At the r²SCAN, without spin-orbit coupling, at 300 K level, tetragonal VAg3O4 (I-42m) shows a density-of-states mass of the electrons of 0.68 mₑ and a density-of-states mass of the holes of 4.43 mₑ.